triclinic Cu2ZnSiTe2Se2 (P1) by PBEsol -> formation enthalpy -0.2 eV atom⁻¹